According to AM05, CsO2I (C2/c) (remark: doubtful: it includes the strain energy of another functional's geometry) has a formation energy of -0.79 eV per atom.